Task: estimate the HSEsol result for Ti replacing Sc (Ti_Sc) (site 2 of 2) in Ba3Sc4O9 (space group No. 166) (1 in 12).
Answer: calculated width of the largest electronic gap close to EF 2.998 eV, calculated ε(lowest unoccupied) − ε(highest occupied) 1.821 eV, net spin magnetic moment per cell 1 Bohr magnetons and maximum site-projected spin moment 0.697 Bohr magnetons

Task: estimate the DFT-LDA result for Sn substituting for Zr in ZrSi2 (space group C2/c) (1 in 10) (remark: doubtful: it includes the strain energy of another functional's geometry).
Answer: ΔE_sub 5.24 eV

Q: What does GGA-PBEsol give for Li replacing In (Li_In) in B1 InAs (1 in 16) (remark: doubtful)?
A: The ΔE_sub is -0.08 eV.

Task: estimate the r²SCAN+SOC result for HfZr4CN4 (space group No. 44).
Answer: density of states within about 0.2 eV of the Fermi energy 0.307 states/eV per atom

Task: estimate the HSE result for Ni3ZnAl2 (space group P4/mmm).
Answer: calculated band gap 0.00 eV

Q: What does HSE03 give for the (100) surface plane of LiBa2AlS4 (space group No. 11) (13.7 Å film)?
A: The calculated band gap is 2.67 eV.

Task: estimate the HSE result for a neutral Li-on-Ti antisite (site 3 of 3) in LiTi3O6 (space group R3) (40-atom cell, from the pure elements) (remark: doubtful: it includes the strain energy of another functional's geometry).
Answer: formation energy E_f 0.77 eV

Task: estimate the HSE result for the (100) surface plane of LiBaGaP2 (space group No. 12) (5.4 Å film).
Answer: calculated direct gap Eg,dir 1.712 eV

Task: estimate the HSE result for the (010) surface plane of CuAlSTe (space group No. 9) (11.9 Å film).
Answer: nearest-neighbor distance averaged over all atoms 2.352 Å, extent of the slab's atomic coordinates along the surface normal 11.05 Å and shortest interatomic contact 2.247 Å

Q: What does r²SCAN give for a neutral Mn-on-U antisite (Mn_U) in Ba2UMnO6 (space group No. 225) (40-atom cell)?
A: The net spin magnetic moment per cell is 21 Bohr magnetons and the maximum site-projected spin moment is 4.234 Bohr magnetons.

Task: estimate the v2-sregTM result for the (001) surface of PdAsS (space group P213) (11.8 Å film).
Answer: ionization energy 5.13 eV

When bulk Mg2GeSe4 (orthorhombic, Pnma) is measured, the band gap is 2.02 eV (single crystal).
Task: estimate the GGA-PBEsol result for the (101) surface of Mg2GeSe4 (space group I-42m) (15.7 Å film).
Answer: calculated direct gap Eg,dir 1.829 eV